DFT results

bare Pt(111) surface, tricarbonyl(trimethylenemethane)ruthenium adsorbed on a full inhibitor layer of butylphosphonic acid (bound by BuPO3H2 → PC4H10O3* + ½ H2; 4.8 per nm²), 1.67 nm² cell; r2SCAN+rVV10; minimum C(molecule)–O(inhibitor) distance 3.08 Å; z-position of the precursor Ru relative to the top heavy atom of the undisturbed layer 3.9 Å; net Bader charge on the adsorbed molecule 0.05 e